## ScVCrSn in F-43m
r²SCAN+rVV10 results
formation energy per atom: -0.3 eV/atom